Computed values

crystal, system, functional, remark, lower end of the estimated range of log10 of the TiN(100) versus SiO2 uptake-rate ratio at 150 °C, lower end of the estimated range of log10 of the TiN(100) versus SiO2 uptake-rate ratio at 250 °C, lower end of the estimated range of log10 of the TiN(100) versus SiO2 uptake-rate ratio at 350 °C, "upper estimate of the log10 relative uptake rate, TiN (100) versus SiO2, at 150 °C", "upper estimate of the log10 relative uptake rate, TiN (100) versus SiO2, at 250 °C", "upper estimate of the log10 relative uptake rate, TiN (100) versus SiO2, at 350 °C"
TiN(100) (bare) versus OH-terminated a-SiO2 at 4.1 per nm², "initial uptake of RuO4 after the inhibitor isopropanol (100 Pa; a full layer wherever it stays), precursor pressure at the surface 10 Pa", transition-state theory on r²SCAN+rVV10 (no better than guessing on published processes), "this method missed its lab check on sticking probabilities; first steps on ideal surfaces, not a film's selectivity; one patch of a glass that a learned potential made; the limits are for a further step that takes 1 s or no time; the slab has a lower form; this approach missed its lab check on selectivity; uptake on SiO2 is rough; uptake on TiN(100) is rough", 11.3, 10.0, 9.1, 23.4, 22.0, 21.1